## Co4GeSi3 in P21, monoclinic, same cell size and shape as Pt4GeSi3
r2SCAN meta-GGA results
density of states within about 0.4 eV of the Fermi level: 0.876 states/eV per atom

## Hf3Nb5C2N6 in Amm2, orthorhombic, under biaxial strain of +1% in the (001) plane
r2SCAN meta-GGA results
density of states within about 0.4 eV of the Fermi level: 0.320 states/eV per atom
mean in-plane stress, positive in tension: 5.394 GPa

## Mo5B2Si in I4/mcm, tetragonal
LAK results
density of states within about 0.4 eV of the Fermi level: 0.572 states/eV per atom

## Pd2TeSeS2 in P21, monoclinic, under 4 GPa pressure
rVV10 results
density of states within about 0.4 eV of the Fermi level: 0.555 states/eV per atom

## RuPtNi2Al8 in C2, monoclinic
GGA-PBEsol results
density of states within about 0.4 eV of the Fermi level: 0.452 states/eV per atom

## CoPdSi in P-62m, hexagonal, moments aligned ferromagnetically
DFT-LDA results
density of states within about 0.4 eV of the Fermi level: 0.828 states/eV per atom
largest spin moment on one atom: 0.000 μB

## Hf3AlC2 in P63/mmc, hexagonal, same cell size and shape as Ti3AlC2
r2SCAN+SOC results
density of states within about 0.4 eV of the Fermi level: 0.239 states/eV per atom

## HfNb3Si4 in Pmmn, orthorhombic
GGA-PBEsol results
density of states within about 0.4 eV of the Fermi level: 0.486 states/eV per atom

## Ta7WC6Si2 in Cm, monoclinic, ε = +1.6% along [001], all other strain components zero
GGA-PBE results
density of states within about 0.4 eV of the Fermi level: 0.391 states/eV per atom
energy relative to the unstrained cell: 2.800 meV/atom
uniaxial stress, positive in tension: 4.783 GPa

## Nb2TiVS8 in Cm
GGA-PBEsol results
density of states within about 0.4 eV of the Fermi level: 0.468 states/eV per atom
spin polarisation near the Fermi level: 14.88 %
largest spin moment on one atom: 0.669 μB

## Re4S5Se3 in P3m1, trigonal
PBE+D3(BJ) results
density of states within about 0.4 eV of the Fermi level: 0.745 states/eV per atom

## Ti3NbSi8 in Amm2
SCAN results
density of states within about 0.4 eV of the Fermi level: 0.312 states/eV per atom